Crystal	Symmetry	System	Functional	Remark	Surface energy per unit area [J m⁻²]
MgHg4SeTe4	Imm2	(100) surface, 9.1 Å film	DFT (r2SCAN)	-	0.18
NiPd<sub>3</sub>PtFe<sub>5</sub>(1 1 0) surface	P4mm	5.6 Å slab	EAM (force field)	-	1.89
Pd<sub>4</sub>RhY<sub>5</sub>(1 1 0) surface	P4/mmm	9.8 Å slab	MS-B86bl	doubtful: it includes the strain energy of another functional's geometry	1.06
Pt<sub>5</sub>MoV<sub>4</sub>(1 1 0) surface	P4/mmm	5.7 Å slab	DFT (r2SCAN)	-	2.82
BiAg<sub>5</sub>Mg<sub>4</sub>(1 1 0) surface	P4/mmm	9.5 Å slab	r2SCAN+D4+SOC	doubtful: it includes the strain energy of another functional's geometry	0.80
Hf<sub>3</sub>N(11-20) surface	P6<sub>3</sub>22	11.0 Å slab	hybrid DFT (HSE06)	doubtful: it includes the strain energy of another functional's geometry	2.85
ordered Sr<sub>0.5</sub>Ca<sub>0.5</sub>O(1 1 0) surface	P4/mmm	7.4 Å slab	DFT (r2SCAN)	-	0.63
ordered SrSe<sub>0.8</sub>Te<sub>0.2</sub>(0 0 1) surface	I4/m	12.6 Å slab	HSEsol	doubtful: it includes the strain energy of another functional's geometry	0.37